CrBr₃ (chromium tribromide) [R-3, no. 148], isolated sheet, 1 monolayer by r2SCAN+rVV10 => ionization potential (IP) 6.97 eV
La₂WO₆(11-20) [R-3, no. 148], thickness t = 9.6 Å by HSE06@PBE => calculated bandgap energy 4.79 eV
ordered Hf₀.₅Ti₀.₅O₂ [P2₁, no. 4], neutral hafnium-on-titanium antisite, 24-atom supercell, elemental reference states by DFT (PBEsol) (remark: doubtful) => defect formation energy -1.57 eV
CuPt-ordered GaP₀.₅As₀.₅(11-20), thickness t = 4.0 Å by DFT (PBE) => ionization potential (IP) 5.40 eV
Mg2ZnO3 [P-3m1], under +3% of biaxial strain in the (0001) plane ({111} on the underlying cubic axes) by DFT (PBEsol) => lattice constant a 3.086 Å, length of lattice vector c 7.192 Å
ordered Ga₀.₂Al₀.₈P [Cm, no. 8], neutral vacant aluminum site (site 3 of 4), 30-atom supercell, elemental reference states by SevenNet-l3i5+D3(BJ) (machine-learned potential) => defect formation energy 3.90 eV
cubic strontium hafnate, vanadium at the hafnium position, 1 of 8 replaced by r2SCAN meta-GGA => lattice constant a 4.077 Å, lattice volume change on a per-atom basis -2.087 %
Pb₂Bi₂Te₅ [P-3m1, no. 164], neutral vacant tellurium site (next to 6 Bi), 36-atom supercell, elemental reference states by rVV10 (remark: doubtful) => defect formation energy 1.85 eV